{"formula": "F absorbed interstitially just beneath the IrAl(110) surface with Al/Ir termination", "case": "fluorine overlayer of 5.9 atoms/nm² (3 per cell), most loosely bound atom at its most stable interstitial site within a depth of 2.15 Å, others left adsorbed", "xc": "RPBE on rescaled rev-vdW-DF2 geometries", "remark": "the same calculation in rev-vdW-DF2 missed its lab check on pure metals; a whole plane shifted sideways, so it may depend on the slab's size", "energy relative to F on the surface [eV]": 5.21}